Simulation summary

Ga-Zn-O in the amorphous phase (Ga:Zn at. ratio 1:1), H atom (neighbours Ga at 1.63 Å (which has 4 O), Zn at 1.86 Å (4 O); nearest O at 2.52 and 2.54 Å) at an O vacancy holding one H (charge 0; as H on metal; the missing O was bonded to 2 Ga and 1 Zn; nearest metals Zn at 1.8 Å, Ga at 1.9 Å, Zn at 2.5 Å, Ga at 2.8 Å and Ga at 3.3 Å) by LAK on r2SCAN geometries (remark: a learned potential made the glass; this form is never the stable one in HSE06) => net s spin on the atom (in its PAW sphere) 0.002 electrons
diamond cubic Si in Fd-3m, N on Si's site next to interstitial O, charge +1, atom: N with 4 Si at 1.93 to 2.08 Å, part of the defect by PBEsol ΔSCF on r2SCAN geometries (remark: such values missed their lab check; one k-point can split like atoms by about 0.3 eV; less sure, as charge may have moved towards the hole) => core-level N 1s binding-energy shift (relative to N on Si's site at charge -1) 1.88 eV
clean Ge(001)-(2×1) surface, reaction Si2H6(g) → Si2H5* + H* (dissociative adsorption; Si2H5 goes to the Sn atom and H to the Ge atom) at neighbouring atoms of two dimers in one row (bare Ge and bare Sn), lateral cell area of 2.56 nm² by r2SCAN+rVV10 => zero-point correction to the activation barrier (from the adsorbed state) -0.09 eV, zero-point correction to the transition-state energy (relative to the separated reactants) -0.06 eV, zero-point correction to the adsorption energy before reaction 0.02 eV, zero-point correction to the reaction energy (from the separated reactants to the product) 0.00 eV
D019 Al3Y(0001) under a thin melt-quenched Al2O3 layer, layer with 51 atoms nm⁻², mean of 2 structures, cell cross-section 137 Å² by LAK + Boltzmann transport (remark: the same calculation in r2SCAN missed its lab check on pure metals; a learned potential made the layer) => diffuseness 1 - p of electron scattering (share of drift momentum lost, 0 if specular) 0.791, added resistivity times thickness per surface of a thick film 45.36 μΩ cm nm
a-In–Ga–Zn–O with cation ratio In:Ga:Zn = 4:1:1, O atom (bonded to 3 In at 2.10 to 2.15 Å), defect-free quenched configuration #1 by r2SCAN with semicore states (remark: such values missed their lab check; a learned potential made the glass) => quadrupole coupling C_Q of ¹⁷O 5.59 MHz
Ta(CH3)3Cl adsorbed on the N-terminated (10-11) surface of ε-TaN by r2SCAN+rVV10//rev-vdW-DF2 (remark: the same calculation in rev-vdW-DF2 missed its lab check; some starts fell apart, so it may be short-lived) => formation energy (against Ta(s), CH4(g), HCl(g) and H2(g)) -1.79 eV
bare Ag(111) slab, recoil ejection of Ag from the surface, kick along the outward normal to the Ag atom, which has 9 Ag-Ag bonds to the surface and is outermost, 0.86 nm² cell at 0 K by r2SCAN+rVV10 on r2SCAN geometries (remark: the same calculation in r2SCAN missed its lab check on differences between elements' cohesive energies) => frozen-atom removal energy (to take neutral Ag far away with every atom frozen) 3.81 eV
shorted thin-film capacitor of wurtzite-structured ZnO(0001) with Si-terminated NiSi2(111) as top and bottom electrodes, 8 cation layers thick, fluorite-structure NiSi2 strained to match the film, single domain with abrupt interfaces by RPBE on r2SCAN+rVV10 geometries (remark: the same calculation in r2SCAN+rVV10 missed its lab check; carriers spilled into the film in r2SCAN+rVV10, so barriers and fields reflect a pinned band edge, not the interface; includes any change in the interface's bonding) => change in the electron barrier on polarization switching (pointing away from the electrode minus toward it) -0.58 eV
gas-phase dissociation GaH(NMe2) → GaH + NMe2 by CCSD(T)//ωB97X-D3(BJ) (remark: not checked against measurements) => bond dissociation energy at 0 K 1.69 eV
gallium grain-boundary diffusion along the CSL Σ5 (210)[001] symmetric tilt boundary in face-centred cubic aluminum by DFT (PBEsol) (remark: the same calculation in r2SCAN missed its lab check) => energy of the substitutional Ga above the most stable state of Ga there 0.00 eV, energy of the pair of substitutional Ga and a vacancy on Al sites above the most stable state of Ga there 0.43 eV, energy of the Ga interstitial or interstitialcy above the most stable state of Ga there 0.14 eV
bare Cu(111) versus amorphous HfO2 with 6.7 OH per nm², initial uptake of MoO2Cl2 after the inhibitor (dimethylamino)trimethylsilane (100 Pa; a layer with a one-molecule gap in each cell wherever it stays), precursor at 10 Pa by transition-state theory on optB88-vdW//r2SCAN+rVV10 (no better than guessing on published processes) (remark: r2SCAN+rVV10 missed its lab check on sticking probabilities; first steps on ideal surfaces, not a film's selectivity; one patch of a glass that a learned potential made; the limits are for a further step that takes 1 s or no time; this approach missed its lab check on selectivity) => lower limit of log10 of the uptake rate on Cu(111) over that on HfO2 (250 °C) -5.7, upper limit of log10 of the uptake rate on Cu(111) over that on HfO2 (250 °C) 0.0
h-BN in P6_3/mmc, no. 194, cobalt atom occupying a boron lattice site (Co_B), atoms exchanged with reservoirs of the pure elements by rev-vdW-DF2 with HSE06 band edges (remark: not converged with the cell's size; not checked against measurements) => formation energy with Fermi level in mid gap 6.76 eV, most stable charge with Fermi level in mid gap 0.00 e
pristine CoSi2(111) terminated by a complete Si–Co–Si triple layer, surface Si atom (bonded to 3 Co and 2 Si, and to O of the adsorbate; 0.2 Å below the adsorbate-free surface's top heavy atom) beside intact adsorbed CF3COOH, surface concentration Γ = 0.91 nm⁻² by RPBE ΔSCF on r2SCAN+rVV10 geometries (remark: its lab check passed, but had no case like this; at best metastable, as a reacted form is lower) => core-level Si 2p3/2 binding energy (from the Fermi level, calibrated to one measured line) 99.81 eV, core-level Si 2p3/2 binding-energy shift (relative to the substrate's own line) 0.32 eV
zinc-blende AlSb, interstitial tungsten (W_i) by HSE06 hybrid DFT (remark: a lower state may be missing; this method missed its lab check) => lowest stable charge 0.00 e
HfSiO4 in the amorphous state, one H2O molecule, most stable site in a single supercell, center 2.5 Å from the nearest unperturbed host atom, shortest guest–host distance d(H–O) = 1.63 Å by rev-vdW-DF2 on r2SCAN+rVV10 geometries (remark: not checked against measurements; a learned potential made the glass; for the intact gas, which may also react with the glass) => solution energy (from the free gas, negative if bound) -1.05 eV
the gas-phase dissociation InH(OiPr) → In(OiPr) + H by r2SCAN-D4//ωB97X-D3(BJ) (remark: not checked against measurements) => bond dissociation energy at 0 K 1.03 eV